Computed values

We ran r2SCAN+rVV10 on CaAs2P in P-1, triclinic (remark: without scattering by electrons) and found that its lattice thermal conductivity κ_a at 300 K from r2SCAN BTE calculations is 2.82 W m-1 K-1, its lattice thermal conductivity along the b axis at 300 K (BTE, r2SCAN) is 3.38 W m-1 K-1, its lattice thermal conductivity along the c axis at 300 K (BTE, r2SCAN) is 4.66 W m-1 K-1, its mean κ_lat at 300 K with no phonon–isotope scattering (r2SCAN phonon BTE) is 3.52 W m-1 K-1 and its maximum directional lattice thermal conductivity at 300 K from the Boltzmann transport equation with r2SCAN is 4.72 W m-1 K-1. We ran DFT (r2SCAN) on lacunar spinel AlV4S8 in F-43m, cubic and found that its volume per atom is 17.6 Å³/atom. When TaGa2 intermetallic in Cmcm, orthorhombic is calculated with optB86b-vdW, the formation energy per atom is -0.19 eV per atom. We ran r2SCAN, for the best-conducting or the mean polarisation on lanthanum magnesium silicide (La3Mg4Si4) in Immm, orthorhombic (remark: above a zero of ε1 at 0.39 eV that is too damped to count) and found that its lowest plasmon energy for the most conductive or the average polarisation is 13.26 eV. We ran r2SCAN+rVV10 on the (118) surface of Mg5Te4S in I-4m2 and found that its surface formation energy is 0.55 J/m2. We ran DFT (r2SCAN) on the (210) surface of Co2FeSi in Fm-3m and found that its surface formation energy is 2.68 J/m2. We ran Boltzmann equation in the hybrid HSE06 on manganese gallate (MnGa2O4) in Fd-3m, cubic (remark: without scattering by spins) and found that its HSE06 Boltzmann-transport lattice thermal conductivity anisotropy (highest/lowest direction) at 300 K is 1.00, its lattice contribution to the thermal conductivity at 300 K, minimized over direction (Boltzmann equation, HSE06 hybrid functional) is 16.38 W m-1 K-1 and its Tr(κ_ph)/3 at 300 K at the HSE06 level is 16.38 W m-1 K-1. When Zr4C3N in R-3m, rhombohedral is calculated with DFT (r2SCAN), the plasma energy ħω_p (r2SCAN) is 4.37 eV, the 300 K resistivity of 8-nm-wide square nanowires calculated with the r²SCAN functional is 33.7 micro-ohm cm, the r2SCAN electron-phonon resistivity at 77 K in the Ziman approximation is 0.81 micro-ohm cm, the r2SCAN Drude scattering time τ at 300 K is 18.2 fs, the r2SCAN phonon-limited TCR at 300 K is 0.500 % per K and the resistivity ratio of the least conductive to the most conductive direction at the r2SCAN level is 1.97. When Co2Ga3 intermetallic in P-3m1, trigonal is calculated with DFT (r2SCAN) (remark: the magnetic order is undecided), the largest atom-resolved magnetic moment is 0.71 μ_B, the μ_0M_s is 0.23 T, the magnitude of the spin polarisation of the Fermi-level density of states is 43 % and the energy gain of the FM state over the most stable alternative spin configuration is 1 meV per magnetic atom. When the (10-17) surface plane of rubidium cadmium arsenide (RbCd4As3) in R-3m, rhombohedral is calculated with DFT (r2SCAN), the surface formation energy is 0.41 J/m2. When CdSiP2 in I-42d is calculated with DFT (r2SCAN), the volume per atom is 21.2 Å³/atom. When barium thorium oxide (Ba6ThO8) in Fm-3m, cubic is calculated with Boltzmann equation in r2SCAN, the proportion of κ_L due to wave-like phonon tunnelling at 300 K (Boltzmann equation, r2SCAN) is 23.78 %, the max-to-min anisotropy ratio of the phonon thermal conductivity at 300 K from r²SCAN BTE calculations is 1.00, the smallest eigenvalue of the κ_L tensor at 300 K (r2SCAN-BTE) is 1.60 W m-1 K-1, the r2SCAN Boltzmann-equation mean phonon linewidth relative to frequency at 300 K is 7.89 % and the average κ_L (r2SCAN, 300 K) is 1.6 W m-1 K-1. We ran RPBE on HfZr5N6 in C2/m (compare: mixture) and found that its GGA-RPBE atomic volume is 12.26 Å³/atom and its E_form (GGA-RPBE) is -1.538 eV per atom. We ran DFT (r2SCAN) on cristobalite-type boron arsenate and found that its elastic shear modulus is 47.1 GPa and its elastic modulus (E) is 111 GPa. We ran r2SCAN+rVV10 on V3SCl7 in P3m1, trigonal and found that its largest atom-resolved magnetic moment is 1.68 μ_B, its μ_0M_s is 0.00 T and its energy gain of the FM state over the most stable alternative spin configuration is -19 meV per magnetic atom. We ran r2SCAN+U, Reuss's bound at 300 K on titanium vanadium oxide (Ti2VO4) in C2/m, monoclinic and found that its Reuss bound on the bulk modulus at T = 300 K calculated with r²SCAN+U is 136.5 GPa. We ran r2SCAN+U, with HSE06's ε∞ on Zn3MnFe8O16 in P-4m2 and found that its maximum thickness-mode coupling k_t² for longitudinal bulk acoustic waves is 0.0 %, its maximum longitudinal piezoelectric voltage coefficient is 4.2 mV m/N, its max. harvester FoM e31,f²/ε is 0.1 GPa and its k²_max (thickness-shear mode) is 0.1 %. When cesium phosphide (Cs3P7) in P4_1, tetragonal is calculated with hybrid DFT (HSE06), the calculated E_gap is 3.10 eV. When WMn2Ni9 intermetallic in P4/mmm, tetragonal is calculated with r2SCAN+DMFT at 600 K with a fixed double counting, paramagnetic, with an assumed rate for phonons, the DMFT resistivity at 600 K is 145 micro-ohm cm and the thermoelectric power calculated within DMFT at 600 K is 19.7 μV/K. We ran DFT (r2SCAN) on Mg2Cd3TeS4 in I-4m2, tetragonal and found that its maximum directional lattice thermal conductivity at 300 K from the Boltzmann transport equation with r2SCAN is 5.70 W m-1 K-1. When Nb9O21(AsO4) in C2, monoclinic is calculated with a fit to the RPA's screening (on r2SCAN's bands), the inverse range of the dielectric screening is 1.32 Å⁻¹. We ran DFT (r2SCAN) on Lu3SbO7 in Cmcm, orthorhombic and found that its net spin moment is 0.00 μB/atom. We ran DFT (r2SCAN) on lithium scandium oxide (Li3Sc5O8) in P-4m2, tetragonal and found that its density is 3.82 g/cc, its energy relative to the most stable decomposition products is 28 meV atom⁻¹, its cohesive energy is 6.19 eV per atom and its electronic DOS g(E_F) is 0.16 per eV per atom. When Ba6Ga2O in P21/c is calculated with Boltzmann equation in r2SCAN, the proportion of κ_L due to wave-like phonon tunnelling at 300 K (Boltzmann equation, r2SCAN) is 18.09 % and the mean fractional phonon linewidth ⟨Γ/ω⟩ at T = 300 K from r²SCAN is 5.1 %.